| Formula | Symmetry | Theory | Result |
|---|---|---|---|
| LaNb$_{2}$Ge$_{2}$ | I4/mmm, no. 139 | DFT (PBEsol) | total magnetic moment per atom 0.00 μB/atom |
| chalcopyrite CuAlTe$_{2}$ | - | r²SCAN, for one domain at 0 K | magnitude of d$_{33}$ along [001] 0.0 pC/N |